DFT results

Q: What does rev-vdW-DF2 give for Zn(Me-amd) adsorbed on Rh(111) (Me-amd: N,N'-dimethylacetamidinate) (remark: this method missed its lab check)?
A: The ΔE_form (ref. Zn(s), CH4(g), NH3(g), H2(g)) is 2.63 eV.

Task: estimate the r²SCAN+rVV10//rev-vdW-DF2 result for the CH2CNC/Ru(0001) adsorption system (remark: the same calculation in rev-vdW-DF2 missed its lab check).
Answer: formation energy taking CH4(g), NH3(g) and H2(g) as reference states 4.14 eV

Q: What does DD-PBE0 give for fluorine interstitial (F_i) in amorphous In-Zn oxide with In:Zn = 5:1 (at a site where it rests at charge -1 as a fluoride ion, with F bonded to In at 2.19 Å, In at 2.25 Å, In at 2.34 Å, Fermi level at the conduction band minimum, against ½F2) (remark: a learned potential made the glass; not checked against measurements; one site in one model)?
A: The formation energy in charge state -1 is -2.89 eV.

Task: estimate the HSE result for interstitial F in a non-crystalline In-Ga-Zn mixed oxide (In:Ga:Zn = 2:1:3 by moles of metal) (at a site where it rests at charge -1 as a fluoride ion, with F bonded to Zn at 1.94 Å, In at 2.35 Å, Fermi level at the conduction band minimum, against ½F2) (remark: a learned potential made the glass; not checked against measurements; one site in one model).
Answer: formation energy in charge state -1 -2.80 eV

Q: What does r²SCAN+rVV10//rev-vdW-DF2 give for CH3CH(CH2)CH3/NiAl(110) with mixed Al/Ni termination (remark: the same calculation in rev-vdW-DF2 missed its lab check)?
A: The energy of formation from CH4(g) and H2(g) is 2.78 eV.

Task: estimate the r²SCAN+rVV10//rev-vdW-DF2 result for Ir(CH3NC(CH3)NCH2)(CO)2 adsorbed on the Al/Ir-terminated IrAl(110) surface (remark: the same calculation in rev-vdW-DF2 missed its lab check).
Answer: E_f [Ir(s)/CH4(g)/NH3(g)/H2O(g)/H2(g) references] 7.39 eV

Task: estimate the optB88-vdW//rev-vdW-DF2 result for CH2NH2/HfN(100) with mixed Hf/N termination (remark: the same calculation in rev-vdW-DF2 missed its lab check; the program warned about an electronic state).
Answer: formation energy taking CH4(g), NH3(g) and H2(g) as reference states -0.03 eV

Q: What does HISS give for low-density amorphous InGaZnO4 (4.75 g/cm³) with one O atom replaced by Cl (at an O site originally bonded to Ga at 1.81 Å, In at 2.05 Å, In at 2.21 Å, Fermi level at the conduction band minimum, against ½Cl2 and ½O2) (remark: a learned potential made the glass; not checked against measurements; one site in one model; may include the glass's own relaxation; the ion has left its site, so it's more like an interstitial near a neutral vacancy)?
A: The formation energy in charge state -1 is 1.13 eV.

Task: estimate the optB88-vdW//rev-vdW-DF2 result for cyclo[CH2CH2CHCHCH] adsorbed on Ni/Si-terminated NiSi(010) (axes b < a < c) (remark: the same calculation in rev-vdW-DF2 missed its lab check).
Answer: energy of formation from CH4(g) and H2(g) 3.62 eV

Task: estimate the r²SCAN+rVV10//rev-vdW-DF2 result for surface-bound Al(CH3)2 on aluminum-terminated RuAl(100) (remark: the same calculation in rev-vdW-DF2 missed its lab check).
Answer: E_form (ref. Al(s), CH4(g), H2(g)) 0.88 eV

Task: estimate the r²SCAN+rVV10//rev-vdW-DF2 result for CH/CoAl(110) with mixed Al/Co termination (remark: the same calculation in rev-vdW-DF2 missed its lab check; the slab's lower magnetic state isn't used).
Answer: energy of formation from CH4(g) and H2(g) 0.90 eV

Task: estimate the r²SCAN+rVV10//rev-vdW-DF2 result for Ta(HF)(NH)F_ad on N-term. ε-TaN(10-11) (remark: the same calculation in rev-vdW-DF2 missed its lab check).
Answer: ΔE_form (ref. Ta(s), HF(g), NH3(g), H2(g)) -4.04 eV

Task: estimate the optB88-vdW//rev-vdW-DF2 result for MoHCp adsorbed on Mo(321) (remark: the same calculation in rev-vdW-DF2 missed its lab check).
Answer: E_form (ref. Mo(s), CH4(g), H2(g)) 3.33 eV

Task: estimate the rev-vdW-DF2 result for the SiCl2OCH(CH2N(CH3)2)(CH3) fragment on the NiSi2(111) surface terminated by Si (remark: this method missed its lab check).
Answer: formation energy (against CH4(g), NH3(g), H2O(g), SiH4(g), HCl(g) and H2(g)) 0.42 eV

Q: What does r²SCAN+rVV10//rev-vdW-DF2 give for SiH2I adsorbed on C49 TiSi2(021) with Si termination (a < c < b setting) (remark: the same calculation in rev-vdW-DF2 missed its lab check)?
A: The formation energy taking SiH4(g), HI(g) and H2(g) as reference states is -1.86 eV.

Task: estimate the RPBE//rev-vdW-DF2 result for Co(PF3)3/CoSi2(110) with mixed Co/Si termination (remark: the same calculation in rev-vdW-DF2 missed its lab check).
Answer: ΔE_form (ref. Co(s), HF(g), PH3(g), H2(g)) -4.83 eV

Task: estimate the r²SCAN result for substitutional Si at the C site near the interface between SiO2 and the polar faces of 4H-SiC (0.4 Å into the 4H-SiC from interface 2, the C face, (000-1), of 4H-SiC against SiO2, at a site bonded to 4 Si, Fermi level at the VBM of 4H-SiC, against Si and graphite) (remark: one site in one model; includes a wider rearrangement of the stack; not converged with the cell's size; not checked against measurements).
Answer: defect formation energy in charge state -2 10.06 eV

Task: estimate the r²SCAN+rVV10//rev-vdW-DF2 result for the BCl/W(110) adsorption system (remark: the same calculation in rev-vdW-DF2 missed its lab check).
Answer: formation energy taking BH3(g), HCl(g) and H2(g) as reference states -2.80 eV

Task: estimate the HSE result for nitrogen vacancy near the Al2O3/GaN(0001) interface (4.1 Å into the GaN from interface 1, the Ga face, (0001), of GaN against Al2O3, at a site bonded to 4 Ga, Fermi level at the VBM of GaN, against N2 molecules) (remark: one site in one model; not checked against measurements).
Answer: defect formation energy in charge state +3 0.21 eV, defect formation energy in charge state +2 0.73 eV, defect formation energy in charge state +1 1.18 eV, defect formation energy in charge state 0 4.13 eV and defect formation energy in charge state -1 7.15 eV

Task: estimate the HISS result for oxygen interstitial (O_i) in amorphous In-Zn oxide with In:Zn = 1:1 (at a site where it rests at charge 0 as a peroxide ion, with O bonded to Zn at 1.97 Å, In at 2.33 Å, In at 2.40 Å, and O bonded to In at 2.17 Å, Zn at 2.35 Å, In at 2.38 Å, Fermi level at the conduction band minimum, against ½O2) (remark: a learned potential made the glass; not checked against measurements, and a related check on crystals missed; one site in one model).
Answer: formation energy in charge state 0 0.69 eV and formation energy in charge state -2 -0.97 eV

Q: What does r²SCAN+rVV10//rev-vdW-DF2 give for surface-bound CCCC on aluminum-terminated Al3Ti(110) (remark: the same calculation in rev-vdW-DF2 missed its lab check)?
A: The energy of formation from CH4(g) and H2(g) is 7.85 eV.

Task: estimate the RPBE//rev-vdW-DF2 result for Ni(iPr-dad) adsorbed on Ni(111) (iPr-dad: 1,4-diisopropyl-1,4-diazabutadiene) (remark: the same calculation in rev-vdW-DF2 missed its lab check).
Answer: ΔE_form (ref. Ni(s), CH4(g), NH3(g), H2(g)) 10.04 eV

Task: estimate the RPBE//rev-vdW-DF2 result for SiICH3 adsorbed on the Si-terminated (10-11) surface of hexagonal MoSi2 (remark: the same calculation in rev-vdW-DF2 missed its lab check).
Answer: formation energy w.r.t. CH4(g) + SiH4(g) + HI(g) + H2(g) -0.65 eV

Q: What does HISS give for chlorine incorporated in place of oxygen in an amorphous oxide of In, Ga and Zn in the atomic ratio 1:1:2 (at an O site originally bonded to Zn at 1.98 Å, In at 2.11 Å, Zn at 2.13 Å, In at 2.21 Å, Fermi level at the conduction band minimum, against ½Cl2 and ½O2) (remark: a learned potential made the glass; not checked against measurements; one site in one model)?
A: The formation energy in charge state +1 is 2.25 eV and the formation energy in charge state -1 is 4.88 eV.